First-principles data

compound; space group; system; method; remark; result
amorphous In-Ga-Zn-O (In:Ga:Zn = 1:3:6); -; "Ga atom (bonded to 4 O; 3.51 Å from the defect) at an O vacancy holding one H (charge +1; as H on metal; the missing O was bonded to 1 Ga and 3 Zn; nearest metals Zn at 1.6 Å, Ga at 2.3 Å, Zn at 2.5 Å, Ga at 3.0 Å and Zn at 3.2 Å)"; DFT (r2SCAN); "such values missed their lab check; a learned potential made the glass"; "⁷¹Ga quadrupolar coupling constant C_Q -17.2 MHz; ηQ 0.14"
subsurface interstitial P under the stepped Rh(211) surface; -; 1.4 P atoms/nm², most stable site 2.15 to 4.3 Å deep; rev-vdW-DF2; "a host atom moved far off its site; metastable, as a structure with a displaced host atom lies lower"; "P height above the topmost atoms of the clean surface -4.38 Å; distance between P and the closest Rh atom 2.17 Å; partial charge on P from Bader analysis 0.27 e"
β-Si3N4(0001) terminated with 6.0 NH2 and 6.0 NH groups per nm²; -; reaction CoCp(CO)2 → Co(C5H5)(CO)* + CO (neutral ligand's displacement), surface cell area 1.50 nm²; rev-vdW-DF2//r²SCAN+rVV10; "not checked against measurements; a spin crossing wasn't calculated; its electronic state is in doubt"; "activation barrier from the adsorbed state 1.51 eV; TS energy vs. separated reactants 1.05 eV; barrier for the back reaction of the adsorbed products 0.32 eV"
surface-fluorinated monoclinic HfO2(001) bearing 7.6 bridging fluorine atoms per square nanometer; -; Si atom (bonded to 4 F, and to O of the surface) of intact adsorbed SiF4, θ = 0.95 nm⁻²; HSE06 ΔSCF on r²SCAN+rVV10 geometries; "not checked against measurements; one of several forms of this termination; the surface is metastable, as it has a lower form; at best metastable, as a reacted form is lower"; XPS chemical shift of Si 2p3/2 vs. Si bonded to 4 F in SiF4(g) -2.04 eV
molybdenum disulfide; -; S knock-on, 2H stacking, CN = 3 (Mo), 150-atom cell, 0 K, cell parameters from r2SCAN+rVV10, launched about 3° from a bond line but away from the bonded atom, 98° off the nearest bond, 133° to c, miss distance 0.2 Å from the S atom 4.8 Å in front, one MD trajectory, 9.09 eV PKA; r²SCAN molecular dynamics; -; "instantaneous KE of the primary recoil (t = 38.71 fs) 1.91 eV; instantaneous KE of the primary recoil (t = 58.43 fs) 0.63 eV; instantaneous KE of the primary recoil (t = 90.28 fs) 0.33 eV; instantaneous KE of the primary recoil (t = 132.75 fs) 0.58 eV; instantaneous KE of the primary recoil (t = 196.45 fs) 0.23 eV; instantaneous KE of the primary recoil (t = 297.31 fs) 0.01 eV"
V_O near the a-Hf0.5Zr0.5O2/a-SiO2 interface; -; 0.3 Å into the amorphous Hf0.5Zr0.5O2 from interface 1, total charge 0, reaction: the O vacancy + H2 → 2 H on its cations; RPBE; "one path at one site in one model; the H2 is bound to the site; the reactants have a lower arrangement; not checked against measurements"; energy of the initial state with respect to the neutral site plus free H2 0.86 eV
gas-phase ligand exchange via proton transfer ScBr3 + (CH3)2NNH2 → Sc(CH3N(CH3)NH)Br2 + HBr; -; -; collision-limit rate theory on PW6B95-D3(BJ)//ωB97X-D3(BJ); "the same calculation in ωB97M-V missed its lab check on rates; no saddle was found, and the real rate may be far lower; the pair may be trapped as a complex"; "log10 of an upper limit on the rate constant (cm³ molecule⁻¹ s⁻¹) at 100 °C in the high-pressure limit -12.1; log10 of an upper limit on the rate constant (cm³ molecule⁻¹ s⁻¹) at 200 °C in the high-pressure limit -11.8; log10 of an upper limit on the rate constant (cm³ molecule⁻¹ s⁻¹) at 300 °C in the high-pressure limit -11.5; log10 of an upper limit on the rate constant (cm³ molecule⁻¹ s⁻¹) at 400 °C in the high-pressure limit -11.3"
CH3F/RuAl(110) with mixed Al/Ru termination; -; -; detailed balance with unit sticking on optB88-vdW//rev-vdW-DF2; the same calculation in rev-vdW-DF2 missed its lab check on binding energies; "log10 of the desorption rate constant in s⁻¹ at 200 °C 11.7; log10 of the desorption rate constant in s⁻¹ at 300 °C 12.0; log10 of the desorption rate constant in s⁻¹ at 400 °C 12.3"
gallium nitride; -; indium–lithium complex (InGa–LiGa), charge -2, Cs symmetry, local vibrational mode: the 6th highest of 9, mostly of atoms other than the defect's Li, in a phonon gap; DFT (r2SCAN); its lab check passed, but had no case like this; isotope shift Δω of the harmonic mode frequency for the ⁶Li defect relative to the ⁷Li defect 1.0 cm⁻¹
4H-silicon carbide; -; scandium–fluorine complex (Sc_Si–F_i), 4H polytype, charge -1, spin 1/2, on the quasi-cubic site of Si, about C1 symmetry, nucleus: C with 4 Si at 1.87 to 1.90 Å, 2.69 Å from the atom with the most spin; r²SCAN on HSE06 geometries; this charge is never the stable one; Voronoi spin population of the atom 0.085 electrons
the reaction Ru(dmbd)(CO)3* → Ru(CH3C(CH2)C(CH2)CH2)(CO)3* + H* on Ru(10-15) precovered with 5.9 CO per nm²; -; 1.69 nm² cell, dmbd: 2,3-dimethylbutadiene; r²SCAN+rVV10//rev-vdW-DF2; "the same calculation in rev-vdW-DF2 missed its lab check on clean surfaces' barriers; the clean surface was searched harder than the layer"; transition-state energy relative to that on the clean surface, both referenced to the gas phase 0.36 eV
interstitial H atom close to the interface of HfO2/SiO2 with Si0.75Ge0.25(001) pseudomorphically strained to Si; -; 0.3 Å into the amorphous SiO2 from interface 4, the lower (001) face of Si0.75Ge0.25 against SiO2, bonded to 1 O at charge +1, bonded to 1 Si at charge -1, Fermi level at the VBM of Si0.75Ge0.25, against H2 molecules; hybrid DFT (HSE06); "one site in one model; its depth differs with its charge; not checked against measurements"; formation energy of the defect with charge q = +1 0.20 eV
(001)-stacked superlattice of perovskite-structured SrTiO3 and CaTiO3; -; 1/3 superlattice, fully relaxed, space group Pmc2₁, pseudocubic axes with a ≤ b; DFT (LDA); "not checked against measurements; omits the quantum motion that keeps real SrTiO3 non-polar"; "site-averaged Ti polar displacement δa 0.008 Å; b component of the average Ti polar displacement 0.008 Å; mean polar displacement Δ_Ti along c 0.000 Å"
α-cristobalite SiO2(101) with 2.4 OSiMe3 and 2.4 OH per nm²; -; one impact of a neutral 25 eV Ar atom, incident along the normal, aimed at a point 0.1 Å from the highest Si atom, on a line that passes 0.87 Å from H 2.2 Å above the top and 1.28 Å from C 1.2 Å above the top, slab at 0 K, at the moment of the greatest force on the projectile; DFT (r2SCAN); "not checked against measurements; one trajectory, not a mean"; potential energy V (zero for the slab at rest with the projectile far away) 13.30 eV
reactant complex of the gas-phase oxidative addition Rh(Me-amd)(CO) + CH4 → RhH(Me-amd)(CH3)(CO); -; "singlet; Me-amd: N,N'-dimethylacetamidinate"; ωB97M-V//ωB97X-D3(BJ); not checked against measurements; H − H(separated reactants) at 298 K -53.4 kJ mol⁻¹
rhombohedral barium titanate; -; bromine-on-oxygen substitution (BrO); hybrid DFT (HSE06); "the host's gap is unsure; this method missed its lab check"; "(+1/0) defect level above the top of the valence band 3.96 eV; (+1/0) defect level below the bottom of the conduction band 0.20 eV"
hexagonal zinc oxide; P63mc; cleavage fracture on (0001) planes, wurtzite, cleavage between layers spaced by 1.98 Å, complementary Zn- and O-terminated faces; DFT (r2SCAN); -; "cohesive stress at a rigid separation of 1.4 Å 13.9 GPa; cohesive stress at a rigid separation of 1.9 Å 7.55 GPa; cohesive stress at a rigid separation of 2.6 Å 3.10 GPa; cohesive stress at a rigid separation of 3.6 Å 1.42 GPa"
antipolar Pbca-ZrO2 with 12.5% of the host cations replaced by cerium; -; film constrained in plane to the (001) net of the polar phase, biaxially strained by -2%, own lowest-energy orientation, alloy modeled by one Zr28Ce4O64 SQS; r²SCAN+rVV10; -; "effective CN of Ce 6.8; d_mean(Ce), bond length 2.268 Å; effective CN of Zr 6.8; d_mean(Zr), bond length 2.153 Å; effective CN of O 3.4; d_mean(O), bond length 2.162 Å"
amorphous indium gallium oxide with an atomic In:Ga ratio of 1:2; -; "O atom (bonded to 2 In and 1 Ga; 3.56 Å from the defect) at an O vacancy (charge +2; the missing O was bonded to 2 In and 1 Ga; nearest metals In at 2.1 Å, Ga at 2.2 Å, In at 2.5 Å, In at 2.9 Å and In at 3.1 Å)"; DFT (r2SCAN); "not checked against measurements; a learned potential made the glass; includes a lasting rearrangement of the glass; without the cell's charged background, about 0.2 eV higher per unit of positive charge; with the core hole its sign may differ"; "initial-state ΔBE(O 1s) vs. the O mean in the defect-free film -0.22 eV; initial-state O 1s core-level shift (CLS) from the same atom's binding energy in the pristine structure -0.08 eV"
subsurface interstitial B under the Si-terminated NbSi2(10-12) surface; -; 1.0 B atoms/nm², most stable site up to 2.15 Å deep; rev-vdW-DF2; -; "maximal displacement magnitude among host atoms 0.51 Å; strain energy in the host matrix 0.91 eV"
polar orthorhombic (Pca21) Hf0.75Zr0.25O2 with Mg on 6.25% of the cation sites and compensating vacancies on 3.12% of the O sites; -; unstressed, a single quasi-random Hf23Zr7Mg2O62 supercell, uniform P reversal in which polar and spacer layers trade places; DFT (r2SCAN); not checked against measurements; "activation barrier for ferroelectric switching 58.5 meV per formula unit; ΔE between final and initial polarization states, E_final − E_initial, with dopants kept on their original sites 36.9 meV per formula unit; c-axis spontaneous polarization, half the polarization change on switching 44.1 μC/cm²"
amorphous gallium zinc oxide with an atomic Ga:Zn ratio of 1:2; -; "O atom (neighbours Ga at 1.81 Å (which has 4 O), Zn at 1.91 Å (3 O), Zn at 1.93 Å (4 O); 3.91 Å from the defect) at an O vacancy holding one H (charge 0; as H on metal; the missing O was bonded to 1 Ga and 3 Zn; nearest metals Ga at 2.0 Å, Zn at 2.0 Å, Zn at 2.3 Å, Zn at 2.4 Å and Ga at 3.6 Å)"; LAK on r²SCAN geometries; "a learned potential made the glass; this form is never the stable one in HSE06"; "Ns↑ − Ns↓ in the atom's PAW sphere 0.004 electrons; on-site p spin magnetisation within the PAW radius 0.038 electrons"
clean α-Al2O3(0001) slab; -; "surface Al atom (bonded to 3 O, and to N of the adsorbate; 0.3 Å above the adsorbate-free surface's top heavy atom) beside intact adsorbed MeNH2, θ = 0.73 nm⁻²"; PBEsol ΔSCF on r²SCAN+rVV10 geometries; its calibration, in a metal, may not carry over; Al 2p3/2 core ionization energy (relative to the vacuum level of the surface with no adsorbate, calibrated using one experimental peak) 78.20 eV
indium phosphide; -; palladium-on-indium substitution (PdIn), lowest-energy structure taken separately for each charge; hybrid DFT (HSE06); "the same atoms are lower as another defect; the spin is unsure"; "(+1/0) defect level above the top of the valence band 0.08 eV; shift per unit pressure of the (+1/0) defect level measured from the valence band edge, ET − EV 0 meV/GPa; pressure coefficient of the (+1/0) transition level relative to the conduction band, as depth below the CBM 88 meV/GPa"